* orthorhombic BaAg3Al5(100) surface (space group Cmcm, No. 63): DFT-PBEsol work function 3.99 eV